B_C defect near the polar-face SiO2/4H-SiC interface, 1.3 Å into the 4H-SiC from interface 1, the Si face, (0001), of 4H-SiC against SiO2
functional: HISS
remark: one site in one model; shallow levels aren't counted
stable charge state at the VBM of 4H-SiC: 0.00 e
stable charge state for E_F at the 4H-SiC conduction band minimum: -1 e